Calculated properties

Task: estimate the DFT-r2SCAN result for cubic MgHg (#221).
Answer: density of states at the Fermi energy including spin-orbit interaction 0.32 per eV per atom

Q: What does DFT-r2SCAN give for orthorhombic Sc2Pt5Au (#55)?
A: The density of states at the Fermi energy including spin-orbit interaction is 0.44 per eV per atom.

Task: estimate the DFT-r2SCAN result for hexagonal Sr2Cu2SbP (#187).
Answer: density of states at the Fermi energy including spin-orbit interaction 0.12 per eV per atom

Q: What does DFT-r2SCAN give for cubic PtZnGe (#216)?
A: The density of states at the Fermi energy including spin-orbit interaction is 0.40 per eV per atom.

Task: estimate the DFT-r2SCAN result for orthorhombic Sc2SbSe (#51).
Answer: density of states at the Fermi energy including spin-orbit interaction 0.45 per eV per atom

Q: What does DFT-r2SCAN give for orthorhombic TiPt2 (#71)?
A: The density of states at the Fermi energy including spin-orbit interaction is 0.56 per eV per atom and the atomization energy per atom with SOC is 5.90 eV atom⁻¹.

Q: What does DFT-r2SCAN give for cubic V6AuSb (#200)?
A: The density of states at the Fermi energy including spin-orbit interaction is 0.43 per eV per atom.

Task: estimate the DFT-r2SCAN result for tetragonal HfTiFeRu (#99).
Answer: density of states at the Fermi energy including spin-orbit interaction 0.28 per eV per atom and atomization energy per atom with SOC 5.83 eV atom⁻¹

Q: What does DFT-r2SCAN give for orthorhombic Fe2NiPt (#47)?
A: The density of states at the Fermi energy including spin-orbit interaction is 0.61 per eV per atom and the atomization energy per atom with SOC is 4.94 eV atom⁻¹.

Task: estimate the r²SCAN+rVV10 result for cubic rubidium hexabromoantimonate(IV) (#225).
Answer: density of states at the Fermi energy including spin-orbit interaction 0.35 per eV per atom

Task: estimate the DFT-r2SCAN result for orthorhombic Hf6NiRu5 (#71).
Answer: density of states at the Fermi energy including spin-orbit interaction 0.23 per eV per atom and atomization energy per atom with SOC 6.70 eV atom⁻¹

Q: What does DFT-r2SCAN give for orthorhombic Y2IrB10 (#55)?
A: The density of states at the Fermi energy including spin-orbit interaction is 0.15 per eV per atom and the atomization energy per atom with SOC is 6.48 eV atom⁻¹.

Q: What does r²SCAN+rVV10 give for tetragonal Y4AsTe3 (#139)?
A: The density of states at the Fermi energy including spin-orbit interaction is 0.41 per eV per atom.

Task: estimate the DFT-r2SCAN result for tetragonal TaMn2Ni9 (#123).
Answer: density of states at the Fermi energy including spin-orbit interaction 0.49 per eV per atom and atomization energy per atom with SOC 4.83 eV atom⁻¹

Q: What does DFT-r2SCAN give for tetragonal Ba2Pt3AuSi4 (#115)?
A: The density of states at the Fermi energy including spin-orbit interaction is 0.48 per eV per atom.

Task: estimate the DFT-r2SCAN result for hexagonal Hf2Fe3Sn (#194).
Answer: density of states at the Fermi energy including spin-orbit interaction 0.48 per eV per atom